DFT results

Crystal; Space group; Method; Remark; Highest optical phonon frequency at Γ [cm⁻¹]
Mg5 O7 Zn2; C2/m; GGA-PBEsol; without LO-TO splitting; 570
NaTh3; Pm-3m; GGA-PBEsol; without LO-TO splitting; 197